DFT results

At the WC level, AgAlCaLa (space group P4mm) (on the lattice of CaMgLaAg) (remark: doubtful) shows a density of states within about 0.2 eV of the Fermi level of 0.724 states/eV per atom and a mean Fermi velocity of 2.518 10⁵ m/s.
At the r²SCAN level, Hf2Ge (space group I4/mcm) (+1% uniaxial strain along [110]) shows a density of states within about 0.2 eV of the Fermi level of 0.318 states/eV per atom, an energy relative to the unstrained cell of 1.303 meV/atom and a uniaxial stress, positive in tension of 2.181 GPa.
At the LAK level, Cr2NbW (space group Fm-3m) shows a density of states within about 0.2 eV of the Fermi level of 0.606 states/eV per atom and a mean Fermi velocity of 5.004 10⁵ m/s.
According to PBEsol+SOC, AuCa2Co3 (space group R-3m) has a density of states within about 0.2 eV of the Fermi level of 0.844 states/eV per atom, a largest spin moment on one atom of 1.438 μB and a largest orbital moment on one atom, in size of 0.101 μB.
At the WC level, TaCuAl (space group I4mm) shows a density of states within about 0.2 eV of the Fermi level of 0.415 states/eV per atom and a mean Fermi velocity of 5.084 10⁵ m/s.
At the AM05 level, Ag3Sr2 (space group Immm) shows a density of states within about 0.2 eV of the Fermi level of 0.474 states/eV per atom.
According to LDA, AsIn2 (space group P63/mmc) (remark: doubtful) has a density of states within about 0.2 eV of the Fermi level of 0.361 states/eV per atom.
According to PBEsol, Ti5W (space group C2/m) has a density of states within about 0.2 eV of the Fermi level of 1.423 states/eV per atom, a shear modulus (Hill average) of 47.59 GPa, a Young's modulus (Hill average) of 127.5 GPa, a Poisson's ratio (Hill average) of 0.340, a longitudinal speed of sound in a polycrystal of 5.225 km/s and a transverse speed of sound in a polycrystal of 2.575 km/s.
At the HSE06 level, AuNb (space group P4/mmm) shows a density of states within about 0.2 eV of the Fermi level of 0.579 states/eV per atom, a mean Fermi velocity of 6.952 10⁵ m/s, a shear modulus (Hill average) of 78.78 GPa, a Young's modulus (Hill average) of 208.3 GPa, an elastic constant C11 of 289.5 GPa and an elastic constant C12 of 130.9 GPa.
According to HSE06, Rb2NbCl3F (space group Immm) has a density of states within about 0.2 eV of the Fermi level of 0.237 states/eV per atom.
At the LDA level, Al2Co3Sc (space group P4/mmm) shows a density of states within about 0.2 eV of the Fermi level of 0.530 states/eV per atom.
According to HSE06, AlOSc2 (space group P63/mmc) has a density of states within about 0.2 eV of the Fermi level of 0.303 states/eV per atom, a shear modulus (Hill average) of 86.33 GPa, a Young's modulus (Hill average) of 207.5 GPa, an elastic constant C11 of 217.3 GPa, an elastic constant C12 of 53.85 GPa and an elastic constant C13 of 69.93 GPa.
At the HSE06 level, Au3W2Zn (space group P4/mmm) shows a density of states within about 0.2 eV of the Fermi level of 0.500 states/eV per atom.
According to optB88-vdW, Ta2Pd (space group P4/nmm) has a density of states within about 0.2 eV of the Fermi level of 0.817 states/eV per atom.
At the optB86b-vdW level, GaSbSn (space group P-3m1) shows a density of states within about 0.2 eV of the Fermi level of 0.058 states/eV per atom.
According to r²SCAN+D3(BJ), 2H-NbSe2 (space group P63/mmc) (+3% biaxial strain in the (0001) plane) has a density of states within about 0.2 eV of the Fermi level of 1.019 states/eV per atom, an energy relative to the unstrained cell of 23.72 meV/atom and a mean in-plane stress, positive in tension of 5.288 GPa.
At the optB88-vdW level, C4Ti4V (space group I4/m) (on the lattice of Ti4HfC4) shows a density of states within about 0.2 eV of the Fermi level of 0.553 states/eV per atom.
At the PBEsol level, ScZrSn (space group I4mm) shows a density of states within about 0.2 eV of the Fermi level of 1.520 states/eV per atom and a mean Fermi velocity of 2.326 10⁵ m/s.
According to WC, NiAgCu2 (space group I-4m2) has a density of states within about 0.2 eV of the Fermi level of 0.477 states/eV per atom and a mean Fermi velocity of 5.759 10⁵ m/s.
According to BEEF-vdW, AlMgZr2 (space group P4/mmm) has a density of states within about 0.2 eV of the Fermi level of 0.749 states/eV per atom, a mean Fermi velocity of 3.225 10⁵ m/s, a shear modulus (Hill average) of 41.36 GPa, a Young's modulus (Hill average) of 105.7 GPa, an elastic constant C11 of 124.5 GPa and an elastic constant C12 of 69.68 GPa.
At the HISS level, GeLaZn (space group Imma) shows a density of states within about 0.2 eV of the Fermi level of 0.449 states/eV per atom.
At the WC level, Au4Sc (space group I4/m) (+2.4% uniaxial strain along [110], other dimensions held) shows a density of states within about 0.2 eV of the Fermi level of 0.291 states/eV per atom.
At the r²SCAN+SOC level, AgCu2 (space group P-3m1) (remark: doubtful) shows a density of states within about 0.2 eV of the Fermi level of 0.327 states/eV per atom.
At the r²SCAN level, WC-type SZr (+2% biaxial strain in the (10-10) plane, other dimensions held) shows a density of states within about 0.2 eV of the Fermi level of 0.079 states/eV per atom, an energy relative to the unstrained cell of 15.10 meV/atom and a mean in-plane stress, positive in tension of 6.505 GPa.
At the HSE06 level, TaZrSi4 (space group Cm) shows a density of states within about 0.2 eV of the Fermi level of 0.368 states/eV per atom.
At the r²SCAN level, SeTi2 (space group P63/mmc) shows a density of states within about 0.2 eV of the Fermi level of 0.660 states/eV per atom.
At the optB86b-vdW level, MnP-type NiSi (+4.5% biaxial strain in the (001) plane) shows a density of states within about 0.2 eV of the Fermi level of 0.260 states/eV per atom, an energy relative to the unstrained cell of 37.74 meV/atom and a mean in-plane stress, positive in tension of 10.47 GPa.
According to HSE12, CoMn (space group Pmma) (at 2 GPa) has a density of states within about 0.2 eV of the Fermi level of 0.388 states/eV per atom and a mean Fermi velocity of 6.514 10⁵ m/s.
At the r²SCAN level, B4Ta3Zr (space group Pmm2) shows a density of states within about 0.2 eV of the Fermi level of 0.214 states/eV per atom.
At the PBEsol level, OSZr2 (space group P63/mmc) shows a density of states within about 0.2 eV of the Fermi level of 0.366 states/eV per atom, a shear modulus (Hill average) of 88.59 GPa, a Young's modulus (Hill average) of 229.1 GPa, an elastic constant C11 of 264.9 GPa, an elastic constant C12 of 128.7 GPa and an elastic constant C13 of 147.4 GPa.
According to LDA, La2NSn (space group R-3m) has a density of states within about 0.2 eV of the Fermi level of 0.453 states/eV per atom and a mean Fermi velocity of 4.444 10⁵ m/s.
According to PBEsol, Al3Ru2Ti (space group Pm) has a density of states within about 0.2 eV of the Fermi level of 0.428 states/eV per atom, a shear modulus (Hill average) of 72.63 GPa, a Young's modulus (Hill average) of 187.6 GPa, a Drude plasma energy (mean over directions) of 2.756 eV, a resistivity times mean free path, ρλ (mean over directions) of 24.43 10⁻¹⁶ Ω m² and a Poisson's ratio (Hill average) of 0.291.